DFT results

At the r2SCAN+rVV10 level, tricarbonyl(trimethylenemethane)ruthenium adsorbed on a full inhibitor layer of (dimethylamino)trimethylsilane (bound by SiMe3(NMe2) → SiC3H9* + C2H6N*; 1.2 per nm²), less one molecule per cell, on W(110) + (2×1)-O(3-fold hollow) at θ = 1/2 (lateral cell area: 1.70 nm²) shows a minimum H(molecule)–W(surface) distance of 2.96 Å, a height of the precursor Ru atom above the topmost heavy atom of the undisturbed layer of 1.4 Å and a net Bader charge of the adsorbed molecule of -0.01 e.
At the transition-state theory on r2SCAN+rVV10 level, the reaction HfCp(NMe2)3 → C11H22HfN3* + H* (by C-H scission, on the surface's metal atoms; HfCp(NMe2)3 = (cyclopentadienyl)tris(dimethylamido)hafnium) on (2×2)-O/Ru(0001) with 1/4 ML of O at hcp sites (1.01 nm² surface unit cell, gas-phase pressure of 10 Pa) (remark: this method missed its lab check on sticking probabilities; crowded by its periodic images; with estimated vibrations) shows a log10 of the reverse rate constant in s⁻¹ at 250 °C of 10.5 and a log10 of the reactive uptake coefficient at 250 °C of 0.0.
According to r2SCAN+rVV10, the reaction acetone → acetone* (bound by its C and its O) on amorphous HfO2 with 6.7 OH per nm² (1.19 nm² cell) (remark: this method missed its lab check on barriers; one patch of a glass that a learned potential made) has an activation barrier from the adsorbed state of 0.44 eV and a ΔE‡ relative to the separated reactants of -0.62 eV.
At the transition-state theory on HSE06-D3(BJ)//r2SCAN+rVV10 level, the reaction Ge-H* + RuO4 → Ge-(RuO4·H)* on Ge(100)-(2×1), with one H on each dimer atom (1.28 nm² cell, gas at 10 Pa) (remark: r2SCAN+rVV10 missed its lab check on sticking probabilities; a lower path may exist; the path was followed in a higher electronic state) shows a log10 of the reverse rate constant in s⁻¹ at 250 °C of -12.6 and a log10 of the reactive uptake coefficient at 250 °C of 0.0.